DFT results

| Crystal | Space group | Method | Result |
|---|---|---|---|
| NaAgS | P-6m2 | MACE-MPA-0 (machine-learned potential) | elastic constant C44 5.56 GPa; ν (Hill average) 0.435; polycrystalline P-wave velocity 3.244 km s⁻¹; aggregate shear-wave velocity VS 1.100 km s⁻¹; Debye temperature from elastic wave velocities 131.9 K |
| Cs2RbRhCl6 | Fm-3m | PBEsol | elastic constant C44 3.06 GPa; ν (Hill average) 0.333 |
| CdGa4P4S | R3m | PET-MAD-S 1.6 (machine-learned potential) | elastic constant C44 35.48 GPa; ν (Hill average) 0.260; polycrystalline P-wave velocity 5.488 km s⁻¹; aggregate shear-wave velocity VS 3.124 km s⁻¹; Debye temperature from elastic wave velocities 374.2 K |
| Cs2RbWO3F3 | R3 | r2SCAN | elastic constant C44 20.66 GPa; max. Γ phonon freq. (computed cell) 921.8 cm^-1; excess enthalpy over a mechanical mixture of R3 Rb3WO3F3 and R3 Cs3WO3F3 -24.89 meV/atom; ν (Hill average) 0.302; polycrystalline P-wave velocity 3.335 km s⁻¹; aggregate shear-wave velocity VS 1.777 km s⁻¹ |
| BaPdN | P42/mmc | MACE-MPA-0 (machine-learned potential) | elastic constant C44 22.53 GPa; ν (Hill average) 0.309; polycrystalline P-wave velocity 3.846 km s⁻¹; aggregate shear-wave velocity VS 2.022 km s⁻¹; Debye temperature from elastic wave velocities 241.3 K |
| Y2Pt3PdZn2 | P3m1 | PET-OMAD-S (machine-learned potential) | elastic constant C44 39.90 GPa; ν (Hill average) 0.346; polycrystalline P-wave velocity 3.981 km s⁻¹; aggregate shear-wave velocity VS 1.933 km s⁻¹; Debye temperature from elastic wave velocities 246.1 K |
| Sc3Rh2Zn | P4/mmm | MACE-MPA-0 (machine-learned potential) | elastic constant C44 47.88 GPa; ν (Hill average) 0.301; polycrystalline P-wave velocity 4.912 km s⁻¹; aggregate shear-wave velocity VS 2.621 km s⁻¹; Debye temperature from elastic wave velocities 336.3 K |
| Y3Al | Pm-3m | PBEsol | elastic constant C44 41.21 GPa; ν (Hill average) 0.229; polycrystalline P-wave velocity 4.631 km s⁻¹; aggregate shear-wave velocity VS 2.747 km s⁻¹; Debye temperature from elastic wave velocities 305.2 K |
| Na5F4Br | I4/m | PET-MAD-S 1.6 (machine-learned potential) | elastic constant C44 13.05 GPa; max. Γ phonon freq. (computed cell) 365.1 cm^-1; ν (Hill average) 0.273; polycrystalline P-wave velocity 4.699 km s⁻¹; aggregate shear-wave velocity VS 2.626 km s⁻¹; Debye temperature from elastic wave velocities 350.9 K |
| TiRuCN | R-3m | PET-OMAD-S (machine-learned potential) | elastic constant C44 75.95 GPa; ν (Hill average) 0.337; polycrystalline P-wave velocity 7.164 km s⁻¹; aggregate shear-wave velocity VS 3.551 km s⁻¹; Debye temperature from elastic wave velocities 556.8 K |
| BaAg2 | P6/mmm | MACE-MPA-0 (machine-learned potential) | elastic constant C44 17.25 GPa; ν (Hill average) 0.283; polycrystalline P-wave velocity 2.788 km s⁻¹; aggregate shear-wave velocity VS 1.534 km s⁻¹; Debye temperature from elastic wave velocities 162.2 K |
| tetragonal LaVO4 | I41/amd | r2SCAN | elastic constant C44 37.41 GPa; max. Γ phonon freq. (computed cell) 884.8 cm^-1; ν (Hill average) 0.362; polycrystalline P-wave velocity 5.962 km s⁻¹; aggregate shear-wave velocity VS 2.775 km s⁻¹; Debye temperature from elastic wave velocities 375.6 K |
| Hg3SSe2 | I-4m2 | LDA | elastic constant C44 22.73 GPa; ν (Hill average) 0.384; polycrystalline P-wave velocity 3.132 km s⁻¹; aggregate shear-wave velocity VS 1.359 km s⁻¹; Debye temperature from elastic wave velocities 152.4 K |
| MgZn3Se4 | P-43m | PBEsol | elastic constant C44 32.55 GPa; ν (Hill average) 0.327; polycrystalline P-wave velocity 4.380 km s⁻¹; aggregate shear-wave velocity VS 2.221 km s⁻¹; Debye temperature from elastic wave velocities 259.8 K |
| ordered MgS0.8Se0.2 | R3m | MACE-MPA-0 (machine-learned potential) | elastic constant C44 15.70 GPa; ν (Hill average) 0.347; polycrystalline P-wave velocity 5.904 km s⁻¹; aggregate shear-wave velocity VS 2.857 km s⁻¹; Debye temperature from elastic wave velocities 331.2 K |
| Y6Cd2AlIn3 | I4mm | PET-MAD-S 1.6 (machine-learned potential) | elastic constant C44 44.92 GPa; ν (Hill average) 0.316; polycrystalline P-wave velocity 3.873 km s⁻¹; aggregate shear-wave velocity VS 2.009 km s⁻¹; Debye temperature from elastic wave velocities 226.5 K |
| LuHfZr2N | P4/mmm | PET-MAD-S 1.6 (machine-learned potential) | elastic constant C44 72.59 GPa; ν (Hill average) 0.288; polycrystalline P-wave velocity 4.548 km s⁻¹; aggregate shear-wave velocity VS 2.484 km s⁻¹; Debye temperature from elastic wave velocities 307.3 K |
| Sr4PbO5 | I4 | SevenNet-l3i5 (machine-learned potential) | elastic constant C44 40.90 GPa; ν (Hill average) 0.254; polycrystalline P-wave velocity 4.785 km s⁻¹; aggregate shear-wave velocity VS 2.748 km s⁻¹; Debye temperature from elastic wave velocities 347.2 K |
| CuIn3As2Se2 | P-4m2 | PET-OMAD-S (machine-learned potential) | elastic constant C44 30.40 GPa; ν (Hill average) 0.322; polycrystalline P-wave velocity 3.885 km s⁻¹; aggregate shear-wave velocity VS 1.989 km s⁻¹; Debye temperature from elastic wave velocities 223.5 K |
| MgAl2Te4 | I-4 | PET-OMat-S (machine-learned potential) | elastic constant C44 23.22 GPa; ν (Hill average) 0.246; polycrystalline P-wave velocity 3.344 km s⁻¹; aggregate shear-wave velocity VS 1.940 km s⁻¹; Debye temperature from elastic wave velocities 198.9 K |
| BaAgSi6 | P4/mmm | PET-OMat-S (machine-learned potential) | elastic constant C44 22.25 GPa; ν (Hill average) 0.353; polycrystalline P-wave velocity 4.743 km s⁻¹; aggregate shear-wave velocity VS 2.259 km s⁻¹; Debye temperature from elastic wave velocities 279.2 K |
| ordered Fe3Sn0.5Ge0.5 | P4/mmm | MACE-MPA-0 (machine-learned potential) | elastic constant C44 104.3 GPa; ν (Hill average) 0.333; polycrystalline P-wave velocity 5.218 km s⁻¹; aggregate shear-wave velocity VS 2.613 km s⁻¹; Debye temperature from elastic wave velocities 371.0 K |
| In2SnS | I-42d | PBEsol | elastic constant C44 22.90 GPa; ν (Hill average) 0.332; polycrystalline P-wave velocity 3.513 km s⁻¹; aggregate shear-wave velocity VS 1.763 km s⁻¹; Debye temperature from elastic wave velocities 188.4 K |
| K2GeMoN4 | I-4 | MACE-MPA-0 (machine-learned potential) | elastic constant C44 16.35 GPa; ν (Hill average) 0.344; polycrystalline P-wave velocity 4.610 km s⁻¹; aggregate shear-wave velocity VS 2.246 km s⁻¹; Debye temperature from elastic wave velocities 290.2 K |